Computed values

We ran transition-state theory on r2SCAN+rVV10 on the reaction NiCp2 → C10H9Ni* + H* (by C-H scission, with the H going to the surface's N; NiCp2 = bis(cyclopentadienyl)nickel) on clean TiN(100) (1.16 nm² cell, gas at 10 Pa) (remark: this method missed its lab check on sticking probabilities; a higher saddle may lie on the way; a lower path may exist; the adsorbed molecule has a nearly broken bond; the product can fall back, so it assumes a further step that takes 1 s; with estimated vibrations) and found that its log₁₀ of the net reaction rate per surface site (s⁻¹) at 150 °C, side reactions ignored is -8.5, its log₁₀ of the net reaction rate per surface site (s⁻¹) at 250 °C, side reactions ignored is -6.9, its log₁₀ of the net reaction rate per surface site (s⁻¹) at 350 °C, side reactions ignored is -5.8 and its log₁₀ of the net reaction rate per surface site (s⁻¹) at 450 °C, side reactions ignored is -5.5.
When the reaction Hf(NMe2)4 → HfC8H24N4(H)* (in which the surface's O-H bond parts, with what it took from the surface in brackets; Hf(NMe2)4 = tetrakis(dimethylamido)hafnium) at a full inhibitor layer of p-toluidine (bound by toluidine + OH* → C7H8N* + H2O; 4.2 per nm²) on amorphous HfO2 with 6.7×10¹⁴ OH/cm² (1.19 nm² cell, gas at 10 Pa) is calculated with transition-state theory on optB88-vdW//r2SCAN+rVV10 (remark: not checked against measurements; a higher saddle may lie on the way; a product has no bond to the surface, and might desorb; one patch of a glass that a learned potential made; other bonds change too; the product can fall back, so it assumes a further step that takes 1 s; with estimated vibrations), the log₁₀ of the net reaction rate per surface site (s⁻¹) at 150 °C, side reactions ignored is -31.8, the log₁₀ of the net reaction rate per surface site (s⁻¹) at 250 °C, side reactions ignored is -26.8 and the log₁₀ of the net reaction rate per surface site (s⁻¹) at 350 °C, side reactions ignored is -24.0.
We ran transition-state theory on optB88-vdW//r2SCAN+rVV10 on the reaction O-H* + Hf(MeCp)2Me(OMe) → O-Hf(MeCp)2(OMe)* + CH4 (Hf(MeCp)2Me(OMe) = methoxo(methyl)bis(methylcyclopentadienyl)hafnium) on dehydrated amorphous SiO2 with 1.4 free OH groups per nm² and strained, exposed Si atoms (1.45 nm² cell, gas at 10 Pa) (remark: r2SCAN+rVV10 missed its lab check on sticking probabilities; one patch of a glass that a learned potential made; the slab has a lower form; with estimated vibrations) and found that its log₁₀ of the net reaction rate per surface site (s⁻¹) at 150 °C, side reactions ignored is -6.2, its log₁₀ of the net reaction rate per surface site (s⁻¹) at 250 °C, side reactions ignored is -2.6, its log₁₀ of the net reaction rate per surface site (s⁻¹) at 350 °C, side reactions ignored is -1.0 and its log₁₀ of the net reaction rate per surface site (s⁻¹) at 450 °C, side reactions ignored is -1.5.
When the reaction HfCp2Cl2 → C10H9Cl2Hf* + H* (by C-H scission; HfCp2Cl2 = dichlorobis(cyclopentadienyl)hafnium) at a full inhibitor layer of aniline (bound by aniline → C6H6N* + ½ H2; 2.7 per nm²), less one molecule per cell, on clean W(110) (1.48 nm² cell, gas at 10 Pa) is calculated with transition-state theory on rev-vdW-DF2//r2SCAN+rVV10 (remark: not checked against measurements; assumes that the H is carried off; with estimated vibrations), the log₁₀ of the net reaction rate per surface site (s⁻¹) at 150 °C, side reactions ignored is 4.1, the log₁₀ of the net reaction rate per surface site (s⁻¹) at 250 °C, side reactions ignored is 4.0 and the log₁₀ of the net reaction rate per surface site (s⁻¹) at 350 °C, side reactions ignored is 3.6.